DFT results

formula, symmetry, method, bulk modulus [GPa]
ZnThAsN, R-3m, DFT-r2SCAN, 105
Pd2PtBi2Sb, P63/mmc, r2SCAN+rVV10, 116
Sc2TiTa2Si4, Pnma, DFT-r2SCAN, 152
GaAlIr2Te8, P2/m, r2SCAN+rVV10, 60